Simulation summary

When HfZrN2 [#123] is calculated with r2SCAN meta-GGA, the density is 10.50 g/cm3, the mean distance to the closest neighbouring atom is 2.275 Å, the average nearest-neighbor distance around Hf (CN = 6) is 2.275 Å and the average nearest-neighbor distance around Zr (CN = 6) is 2.275 Å. We ran DFT (PBE) on In2GaAlAs3P [#25] and found that its density is 4.706 g/cm3, its mean distance to the closest neighbouring atom is 2.502 Å, its a-axis length is 4.161 Å, its lattice parameter b is 8.349 Å, its c-axis length is 5.912 Å and its average nearest-neighbor distance around As (CN = 4) is 2.573 Å. When Cd6Te4SSe [#8] is calculated with DFT (PBEsol), the density is 5.702 g/cm3, the mean distance to the closest neighbouring atom is 2.677 Å, the a-axis length is 16.55 Å, the lattice parameter b is 4.468 Å, the c-axis length is 10.60 Å and the lattice parameter β (conventional cell) is 105.6 deg. We ran DFT (PBE) on Co2AlFe [P4/mmm] and found that its density is 7.211 g/cm3, its mean distance to the closest neighbouring atom is 2.467 Å, its average nearest-neighbor distance around Fe (CN = 8) is 2.467 Å and its average nearest-neighbor distance around Al (CN = 8) is 2.467 Å. When Ag4Al3In [P-6m2] is calculated with DFT (PBE), the density is 7.222 g/cm3, the mean distance to the closest neighbouring atom is 2.833 Å, the a-axis length is 6.111 Å, the c-axis length is 4.459 Å, the average nearest-neighbor distance around Al (CN = 12) is 2.941 Å and the average nearest-neighbor distance around In (CN = 12) is 2.977 Å. When Sn2GeSi7C2 [#8] is calculated with r2SCAN meta-GGA, the density is 3.987 g/cm3, the mean distance to the closest neighbouring atom is 2.138 Å, the a-axis length is 16.42 Å, the lattice parameter b is 3.608 Å, the c-axis length is 7.676 Å and the lattice parameter β (conventional cell) is 103.5 deg. When Ge3C [#115] is calculated with DFT (PBEsol), the density is 5.632 g/cm3, the mean distance to the closest neighbouring atom is 2.164 Å, the average nearest-neighbor distance around C (CN = 4) is 2.095 Å and the average nearest-neighbor distance around Ge (CN = 4) is 2.279 Å. We ran DFT (PBE) on Be2SeS [#115] and found that its density is 3.374 g/cm3, its mean distance to the closest neighbouring atom is 2.157 Å, its average nearest-neighbor distance around Se (CN = 4) is 2.218 Å and its average nearest-neighbor distance around S (CN = 4) is 2.137 Å. When Bi2VSbO8 [#2] is calculated with DFT (PBE), the density is 7.513 g/cm3, the mean distance to the closest neighbouring atom is 1.971 Å, the a-axis length is 4.892 Å, the lattice parameter b is 5.575 Å, the c-axis length is 6.396 Å and the average nearest-neighbor distance around Sb (CN = 6) is 2.010 Å. We ran DFT (PBE) on AlIn2GaAs4 [P-42m] and found that its density is 4.911 g/cm3, its mean distance to the closest neighbouring atom is 2.544 Å, its a-axis length is 5.948 Å, its c-axis length is 5.983 Å, its average nearest-neighbor distance around Al (CN = 4) is 2.505 Å and its average nearest-neighbor distance around In (CN = 4) is 2.653 Å. We ran DFT (PBE) on cubic Rb2HfI6 and found that its density is 4.464 g/cm3, its mean distance to the closest neighbouring atom is 3.152 Å, its a-axis length is 11.82 Å and its mean nearest-neighbor distance dNN(I) is 2.857 Å. When Cd2HgS3 [#36] is calculated with r2SCAN meta-GGA, the density is 5.636 g/cm3, the mean distance to the closest neighbouring atom is 2.547 Å, the a-axis length is 12.51 Å, the lattice parameter b is 7.227 Å, the c-axis length is 6.798 Å and the average nearest-neighbor distance around Cd (CN = 4) is 2.545 Å.